Compound & Theory & Remark & Log10 of the forward rate constant in s⁻¹ (200 °C) & Log10 of the forward rate constant in s⁻¹ (300 °C) & Log10 of the forward rate constant in s⁻¹ (400 °C) & Log10 of the backward rate constant in s⁻¹ (300 °C, per site at unit coverages) \\
\hline
the reaction BO* → B* + O* on Rh(111) & harmonic transition-state theory on RPBE//rev-vdW-DF2 & - & -15.2 & -10.5 & -7.3 & 3.0 \\
BCl2(ads) → BCl(ads) + Cl(ads) on the Mo(110) surface & harmonic transition-state theory on optB88-vdW//rev-vdW-DF2 & the same calculation in rev-vdW-DF2 missed its lab check on barriers & 12.4 & 12.4 & 12.5 & 1.8 \\
CCHCO* dissociation into CHC* and CO* on Ir(111) & harmonic transition-state theory on optB88-vdW//rev-vdW-DF2 & the same calculation in rev-vdW-DF2 missed its lab check on barriers & 7.1 & 8.3 & 9.1 & 3.1 \\
the reaction Mo((CH3)3CN)2(N(CH3)2)(NH2)* → Mo((CH3)3CN)2(NH2)* + N(CH3)2* on Mo/N-terminated β-Mo2N(001) & harmonic transition-state theory on RPBE//rev-vdW-DF2 & the program warned about an electronic state & 2.7 & 4.6 & 5.9 & 6.8 \\